DFT results

tetragonal MgLa₃Y₂ in P4/mmm | optB88-vdW | calculated band gap 0.00 eV
cubic ordered In₀.₈₇₅Al₀.₁₂₅As in F4̄3m | HSE06 | energy of formation -0.40 eV/atom
tetragonal Ta₂W₂Nb in I4mm | PBEsol | volume 16.7 Å³/atom
RbNaPdC2 in P3m1 | LDA | volume 21.5 Å³/atom
tetragonal Ga₄NAs₂Sb in I4̄2m, under 0.5 GPa pressure | MACE-MPA-0 (machine-learned potential) | volume 21.1 Å³/atom
tetragonal NbRh₃Ge₂ in P4/mmm | PBEsol | density of states within about 0.2 eV of the Fermi level 0.851 states/eV per atom | shear modulus (Hill average) 44.45 GPa | Young's modulus (Hill average) 125.0 GPa | elastic constant C11 261.4 GPa | elastic constant C12 174.9 GPa | elastic constant C13 219.8 GPa
antiperovskite Mg3NAs in Pm-3m | PBEsol | volume 14.9 Å³/atom
HfNb3CN3 in Pm-3m | LDA | volume 10.8 Å³/atom